Computed values

According to DFT-LDA, PdPt3Te4 (C2/m) (remark: doubtful: it includes the strain energy of another functional's geometry) has an energy of mixing from PdTe and PtTe in the P63/mmc structure of -2.725 meV/atom.